Simulation summary

| formula | space group | case | functional | result |
|---|---|---|---|---|
| Ba₂HfO₆Pb | P4/mmm | under uniaxial strain of -2.4% in the [001] direction | r²SCAN | elastic strain energy 7.191 meV/atom; σ (uniaxial, tension positive) -6.545 GPa |
| alpha-gallium(III) nitride | - | (0001) biaxial strain, ε_∥ = +2%, ε_⊥ = 0 | PET-MAD-S 1.6 (machine-learned potential) | elastic strain energy 12.67 meV/atom; average in-plane normal stress (+ tensile, − compressive) 8.599 GPa |
| WN (tungsten mononitride) | P6₃mc | uniaxially strained by +2% along [0001], zero transverse strain | PET-OMat-S (machine-learned potential) | elastic strain energy 8.851 meV/atom; σ (uniaxial, tension positive) 13.39 GPa |
| Ga₂NbNi₉ | P4/mmm | -2% (001) biaxial strain | PET-OMat-S (machine-learned potential) | elastic strain energy 7.953 meV/atom; average in-plane normal stress (+ tensile, − compressive) -5.619 GPa |
| zinc blende cuprous chloride | - | uniaxially strained by +2% along [001], zero transverse strain | MACE-MPA-0 (machine-learned potential) | elastic strain energy 1.106 meV/atom; σ (uniaxial, tension positive) 0.886 GPa |
| NaNCO | R3m | +2.4% uniaxial strain along [0001] | LDA | elastic strain energy 2.114 meV/atom; σ (uniaxial, tension positive) 2.220 GPa |
| Mo₃N₄Ta₃ | P4mm | shear strain of +4.5% between the [110] and [001] directions | PBE | elastic strain energy 9.889 meV/atom; shear stress 6.019 GPa |
| Ga₂SeTe₃Tl₂ | Fmm2 | +2% (100) biaxial strain | LDA | elastic strain energy 4.050 meV/atom; average in-plane normal stress (+ tensile, − compressive) 1.113 GPa |
| AlGa₂InO₆ | R3 | under uniaxial strain of -2% in the [0001] direction | PBE | elastic strain energy 3.748 meV/atom; σ (uniaxial, tension positive) -5.154 GPa |
| NbO₅Ta | Pmn2₁ | uniaxially strained by +3% along [001], zero transverse strain | PET-MAD-S 1.6 (machine-learned potential) | elastic strain energy 11.59 meV/atom; σ (uniaxial, tension positive) 8.623 GPa |
| In2GaAlSbAs3 | Cm | -1.5% uniaxial strain along [100] | PBEsol | elastic strain energy 1.895 meV/atom; σ (uniaxial, tension positive) -1.405 GPa |
| ScInGa2O6 | R3 | +0.75% biaxial strain in the (0001) plane | PBEsol | elastic strain energy 1.330 meV/atom; average in-plane normal stress (+ tensile, − compressive) 2.869 GPa |
| Hg₂MgSTe₂ | Imm2 | under uniaxial strain of -1% in the [100] direction | PBEsol | elastic strain energy 0.423 meV/atom; σ (uniaxial, tension positive) -0.440 GPa |
| Sb₂Te₃ (antimony(III) telluride) | R3̄m | -2% (0001) biaxial strain | optB88-vdW | elastic strain energy 5.632 meV/atom; average in-plane normal stress (+ tensile, − compressive) -1.328 GPa |
| Ag₆AuPd | P4/mmm | under uniaxial strain of -3% in the [001] direction | SevenNet-0 (machine-learned potential) | elastic strain energy 1.511 meV/atom; σ (uniaxial, tension positive) -0.851 GPa |
| TaNbCN | P3m1 | +2.4% biaxial strain in the (0001) plane, other dimensions held | PET-OMAD-S (machine-learned potential) | elastic strain energy 23.23 meV/atom; average in-plane normal stress (+ tensile, − compressive) 10.76 GPa |